At the BEEF-vdW level, Zr2SnSe6 (C2/m) shows a formation energy of -0.97 eV per atom. According to r²SCAN, orthorhombic In2SeSn (Amm2, #38) has a formation energy of -0.25 eV per atom. At the PET-OMat-S (machine-learned potential) level, tetragonal NiPrSi (P4/nmm, #129) shows a formation energy of -0.69 eV per atom. At the GAM level, rhombohedral BiNiO3 (R3c, #161) shows a formation energy of -0.70 eV per atom. At the HSE level, tetragonal HfO4Pt (I4_1md, #109) shows a formation energy of -2.09 eV per atom. At the DFT-LDA level, triclinic As2Mg2O7 (P-1, #2) (remark: doubtful: it includes the strain energy of another functional's geometry) shows a formation energy of -2.11 eV per atom. At the PET-OMat-S (machine-learned potential) level, rhombohedral GeSi7 (R-3m, #166) shows a formation energy of 0.01 eV per atom. At the PET-MAD-S 1.6 (machine-learned potential) level, monoclinic AsB2Sb (Cm, #8) (Cm ordering, 44% unlike pairs) shows a formation energy of 0.16 eV per atom.